Computed values

Ge–H bond scission by OH⁻(aq) in the SiGe model cluster Ge(SiH3)F2–H, 3 additional explicit water molecules, 1 M etchant, associative mechanism | r2SCAN-D4/SMD//B3LYP-D4 (remark: this method missed its lab check; the change with temperature is unreliable; rough, as its top isn't a saddle; ωB97M-V's barriers for Ge and SiGe are far above those from measured etch rates) | decadic logarithm of the Eyring–Polanyi rate per bond in s⁻¹ at 80 °C with etchant at 1 mol dm⁻³ -5.1
isolated neutral Zn–Br diatomic system, pair energy minus the sum of the isolated-atom energies, lowest state found | scalar-relativistic LDA (remark: not checked against measurements) | interaction energy at a separation of 2 Å -1.772 eV | interaction energy at a separation of 2.2 Å -2.230 eV
Mo(NtBu)2(NMe2)2 adsorbed on Ru(0001), with a quarter layer of O in hcp hollows (2×2), coverage 0.57 × 10¹⁴ cm⁻², molecular state | r2SCAN+rVV10 | largest-magnitude change in C-H bond length on adsorption (signed) 0.019 angstrom
a-HfO2 with a surface OH coverage of 6.7 per nm², HfCl4 adsorbed on a full inhibitor layer of methanesulfonic acid (bound by MeSO3H + OH* → CH3SO3* + H2O; 4.2 per nm²), less one molecule per cell,, in-plane cell area 1.19 nm² | transition-state theory on HSE06-D3(BJ)//r2SCAN+rVV10 (remark: not checked against measurements; one patch of a glass that a learned potential made; the reference layer relaxed to a lower form; with estimated vibrations) | Arrhenius E_des for intact molecular desorption at 250 °C 1.30 eV | lg(k_des/s⁻¹), molecular desorption, T = 150 °C 2.1 | lg(k_des/s⁻¹), molecular desorption, T = 250 °C 5.1 | lg(k_des/s⁻¹), molecular desorption, T = 350 °C 7.1
reaction Rh(acac)(CO)2* → Rh(acac)(CO)* + CO* on Rh(111) precovered with 23.5 B per nm², 1.57 nm² cell, acac: acetylacetonate | optB88-vdW//rev-vdW-DF2 (remark: the same calculation in rev-vdW-DF2 missed its lab check on clean surfaces' barriers; the surface itself rearranges; the layer has a lower arrangement that the search missed; the search may have missed a lower arrangement of the layer; only an estimate, as no saddle converged) | forward activation barrier from the adsorbed reactant 0.87 eV
(101)-oriented α-cristobalite SiO2 with a single-silanol surface concentration of 4.9 × 10¹⁴ cm⁻², O atom (in C12H15HfO; bonded to H and Hf; accepting 2 H bonds from O) of the adsorbed product of the step O-Hf(MeCp)2(OMe)* + H2O → O-Hf(MeCp)2(OH)* + MeOH (earlier: Hf(MeCp)2Me(OMe) binds at O-H and loses Me as CH4), adsorbate coverage of 0.61 per nm² | r2SCAN ΔSCF on r2SCAN+rVV10 geometries (remark: its lab check passed, but had no case like this; the product may have lower forms) | O 1s core ionization energy (relative to the vacuum level of the surface with no adsorbate, calibrated using one experimental peak) 537.47 eV | O 1s BE shift from the substrate signal -0.50 eV | ΔBE_initial(O 1s) vs. substrate peak -0.09 eV | final-state contribution to the O 1s core-level shift relative to the substrate peak -0.41 eV
dissociation of gaseous HfCl4(CO)⁻ into HfCl4⁻ and CO | ωB97M-V//ωB97X-D3(BJ) (remark: not checked against measurements) | dissociation energy at 0 K 0.91 eV
ionizing collision of an electron with a free SeHI molecule producing SeI + H⁺ + 2e | ωB97M-V//ωB97X-D3(BJ) (remark: not checked against measurements) | 0 K thermochemical limit for the reaction 16.38 eV
added La atom in a-SiN:H (H content 20 at.%), q = +3, average of the lowest-energy sites of the cells | r²SCAN (remark: this method missed its lab check; the glass is a bond-switching model; the guest binds to a flaw of the glass in some cells) | NN distance around La 2.51 angstrom
Cl/h-BN (one atom on a free-standing monolayer with a single B vacancy), at the point of landing | rev-vdW-DF2 on r2SCAN+rVV10 geometries | size of the largest atomic moment that opposes the main one (in its PAW sphere) 0.52 μB | size of the largest atomic moment (in its PAW sphere) 0.52 μB
gaseous NiO2, name: nickel dioxide | ωB97M-V//ωB97X-D3(BJ) (remark: the singlet is spin-contaminated, so the true gap may differ much; a ground state's spin is unsure) | electronic energy of the singlet state with respect to the quintet state 0.35 eV
Mo(110) slab with a p(2×1) array of O adatoms in threefold-coordinated hollows (½ monolayer), Zr atom (bonded to 3 N and 5 C, and to 2 O of the surface) of intact adsorbed ZrCp(NMe2)3, adsorbate coverage of 0.89 per nm² | PBEsol ΔSCF on r2SCAN+rVV10 geometries (remark: its lab check passed, but had no case like this; its calibration, in a metal, may not carry over; at best metastable, as a reacted form is lower; less sure for a transition metal in a compound) | Zr 3d5/2 core-electron binding energy (CEBE) from E_F on a scale anchored to one measured line 180.75 eV
diamond cubic elemental silicon in Fd-3m, No. 227, pair made of substitutional Ge and interstitial Cr, charge +1, spin 5/2, about C2v symmetry, nucleus: Si with 4 Si at 2.35 to 2.42 Å and 1 Cr at 2.74 Å, 2.74 Å from the atom with the most spin | DD-PBE0 on HSE06 geometries | spin-up minus spin-down electron count in the atom's Voronoi cell 0.064 electrons
surface reaction AlH2(N(CH3)2)(ads) → AlH2(ads) + N(CH3)2(ads) on RuAl(100) with Al termination | harmonic transition-state theory on RPBE//rev-vdW-DF2 | lg(k_fwd/s⁻¹) at 200 °C 2.2 | lg(k_fwd/s⁻¹) at 300 °C 4.1 | lg(k_fwd/s⁻¹) at 400 °C 5.4 | log10 of the reverse reaction rate per site in s⁻¹ at unit coverages and 300 °C 8.6 | log10 γ at 300 °C, γ = reaction probability per gas-surface collision 0.0
amorphous Al2O3 with 7.2 F per nm², reaction Al(hfac)* + 2 F* → Al vacancy + AlF2(hfac)(g) at a top Al atom (originally bonded to 2 O and 2 F), 1.11 nm² cell | RPBE//r2SCAN+rVV10 (remark: not checked against measurements; one patch of a glass that a learned potential made; the surface is metastable, as it has a lower form) | etch product desorption energy 0.80 eV
Ge–H cleavage reaction of Ge(OH)3-H with HF2⁻ in water, 3 additional explicit water molecules, 1 M etchant, associative mechanism | LC-ωPBE-D3(BJ)/SMD//B3LYP-D4 (remark: this method missed its lab check; the change with temperature is unreliable; ωB97M-V's barriers for Ge and SiGe are far above those from measured etch rates) | decadic logarithm of the Eyring–Polanyi rate per bond in s⁻¹ at 80 °C with etchant at 1 mol dm⁻³ -6.7
amorphous InGaZnO_x (In/Ga/Zn molar ratio 1/2/1), Ga atom (bonded to 4 O; 2.82 Å from the defect) at interstitial H (charge -1; as H on metal; nearest metals Zn at 1.7 Å, Ga at 1.9 Å, Ga at 2.5 Å, Ga at 2.8 Å and Zn at 3.1 Å) | r²SCAN (remark: not checked against measurements; a learned potential made the glass; usually not the lowest form at this charge; includes a lasting rearrangement of the glass; without the cell's charged background, about 0.2 eV higher per unit of positive charge; with the core hole its sign may differ) | Ga 1s binding energy shift without final-state effects, relative to the Ga average in the defect-free film -0.38 eV | initial-state Ga 1s core-level shift (CLS) from the same atom's binding energy in the pristine structure 0.02 eV
reaction BBB* → B2* + B* on CsCl-type RuSi(110) | non-spin-polarized r2SCAN+rVV10//rev-vdW-DF2 in VASP (remark: the same calculation in rev-vdW-DF2 missed its lab check; these minima needn't be the lowest) | forward energy barrier measured from the nearest reactant-side minimum along the reaction path 0.241 eV | E_a,rev from the local minimum directly following the TS 0.346 eV
NaCl-type scandium monophosphide, r2SCAN-optimized geometry | PBEsol | average Fermi velocity 7.27 ×10⁵ m/s
amorphous InGaZnO_x (In/Ga/Zn molar ratio 1/3/6), Ga atom (with a share of the trapped electrons; neighbours O at 1.91, 1.92 and 1.96 Å; nearest metal Zn at 2.49 Å; 1.54 Å from the defect) at an O vacancy holding one H (charge -1; as H on metal; the missing O was bonded to 1 Ga and 2 Zn; nearest metals Ga at 1.5 Å, Zn at 1.7 Å, Zn at 1.8 Å, Zn at 2.7 Å and Ga at 3.3 Å) | HSE06 on r2SCAN geometries (remark: such values missed their lab check; a learned potential made the glass; metals trap two of the electrons, and in HSE06 such forms are almost never as stable as charge +1) | nuclear quadrupole coupling constant C_Q of ⁷¹Ga -23.9 MHz | η (EFG) 0.36
an extra Rh atom in organosilicate glass (SiCOH) with one methyl group to each Si, charge -1, Fermi level at mid-gap, mean over cells' lowest sites | r2SCAN+rVV10 on r2SCAN geometries (remark: not checked against measurements; the glass is a bond-switching model) | formation energy with μ_Rh = E(bulk Rh) 4.62 eV | solution energy referenced to the isolated Rh atom -1.17 eV
a shorted capacitor of polar (Pca21) Hf0.5Zr0.5O2 (001) between Ni(001) electrodes, 8 cation planes thick, ordered alloy, fcc Ni strained to fit the film, abrupt single-domain model, polarization counted from cubic fluorite, at the interface that the polarization points toward | r2SCAN+rVV10 (remark: not checked against measurements) | d(outermost film cations–first electrode plane) 2.28 angstrom | intralayer buckling of the electrode's 1st layer 0.48 angstrom | σ_Bader (electrode half next to the interface) -1.23 e/nm² | mean magnetic moment in the electrode's first plane 0.63 μB | average Bader charge of the film's outermost O atoms -1.26 e | maximum protrusion of film oxygen beyond the film's outermost cations 0.57 angstrom
Ge(100)-(2×1), with one OH and one H on each dimer, and every OH on the same side of the row, Si atom (in C3H9Si; bonded to 3 C, and to O of the surface) of the adsorbed product of the step O-H* + SiMe3(NMe2) → O-SiMe3* + HNMe2, coverage 0.78 per nm² | HSE06 ΔSCF on r2SCAN+rVV10 geometries (remark: its lab check passed, but had no case like this; the product may have lower forms) | Si 2p3/2 core ionization energy (relative to the vacuum level of the surface with no adsorbate, calibrated using one experimental peak) 105.17 eV
O3 on a-Si3N4 with 4.3 NH2 and 4.3 NH per nm², coverage 0.86 per nm², reacted: split into O2 (unbound) and O (on Si), 1 O-O bond opened | rev-vdW-DF2//r2SCAN+rVV10 (remark: not checked against measurements; one small patch, and a learned potential made the glass; the surface is metastable, as it has a lower form; other products may be lower) | reactive adsorption energy from the gas (negative if exothermic) -1.70 eV